First-principles data

crystal	space group	functional	result
tetragonal CrCoRh4Ga2	P4/mmm	r²SCAN	minimum chromium–rhodium bond distance d_min 2.58 Å; minimum rhodium–gallium bond distance d_min 2.58 Å; minimum cobalt–rhodium bond distance d_min 2.59 Å
orthorhombic EuYbPd2Pb4	Amm2	r²SCAN	minimum palladium–lead bond distance d_min 2.85 Å; minimum ytterbium–palladium bond distance d_min 3.09 Å; minimum europium–palladium bond distance d_min 3.12 Å